{"formula": "MoRu", "sg": "P-6m2, #187", "case": "+1.2% biaxial strain parallel to (0001)", "experimental value": "unstrained Mo0.5Ru0.5 (alloy): band gap 0 eV (a metal, no gap)", "xc": "LDA", "computed band gap [eV]": 0.00}